Sn_Ge in Mn₂FeGeN [I4/mcm] (1 out of 8) was studied in GGA-PBEsol (remark: doubtful), where its lattice parameter a equals 5.220 Å, its lattice constant c equals 7.550 Å, its mean dopant-site bond length (CN = 8) equals 2.610 Å and its ΔV_atom/V_atom equals 1.766 %.